Simulation summary

| formula | system | theory | remark | dissociation energy at 0 K [eV] |
|---|---|---|---|---|
| gas-phase dissociation TaCl3(NMe2)⁺ → TaCl3 + NMe2⁺ | - | ωB97M-V//ωB97X-D3(BJ) | not checked against measurements; a ground state's spin is unsure; spin-contaminated; the ion is taken intact, though it has a lower isomer | 6.02 |
| dissociation of gaseous GeF2(OH)⁺ into GeF(OH) and F⁺ | - | ωB97M-V//ωB97X-D3(BJ) | not checked against measurements | 11.06 |
| bond cleavage in isolated C2F5I⁻ giving CF2I + CF3⁻ | parent molecule: pentafluoroiodoethane | ωB97M-V//ωB97X-D3(BJ) | not checked against measurements | 3.48 |
| gas-phase dissociation BCl(OtBu)⁺ → BCl + OtBu⁺ (rearranged) | - | ωB97M-V//ωB97X-D3(BJ) | not checked against measurements | 4.00 |
| gas-phase dissociation GeF4(NHMe2)⁻ (in loosely held pieces) → GeF3(NHMe2)⁻ (as loosely held pieces) + F | - | ωB97M-V//ωB97X-D3(BJ) | not checked against measurements | 2.83 |
| bond cleavage in isolated PCl2(NCO)⁻ giving PCl2 + NCO⁻ | - | ωB97M-V//ωB97X-D3(BJ) | not checked against measurements | 1.49 |
| the gas-phase dissociation InCl3(NCMe)⁺ → InCl3⁺ + MeCN | NCMe: acetonitrile | ωB97M-V//ωB97X-D3(BJ) | not checked against measurements | 2.12 |
| the gas-phase dissociation SiCl2(AsH3)⁺ → SiCl2⁺ + AsH3 | - | ωB97M-V//ωB97X-D3(BJ) | not checked against measurements | 1.77 |
| gas-phase dissociation InMe3(thf)⁺ → InMe2(thf)⁺ + CH3 | thf: tetrahydrofuran | ωB97M-V//ωB97X-D3(BJ) | not checked against measurements | 0.39 |
| the gas-phase dissociation CoMe(CO)2⁺ → Co(CO)2⁺ + CH3 | - | ωB97M-V//ωB97X-D3(BJ) | not checked against measurements; a ground state's spin is unsure | 1.09 |
| gas-phase dissociation TiCl3(OCH2CF3)⁺ (rearranged) → TiCl3⁺ + OCH2CF3 | - | ωB97M-V//ωB97X-D3(BJ) | not checked against measurements | 2.27 |
| gas-phase dissociation Sc(vinyl)Cl2⁻ (rearranged) → Sc(vinyl)Cl + Cl⁻ | - | ωB97M-V//ωB97X-D3(BJ) | not checked against measurements | 2.93 |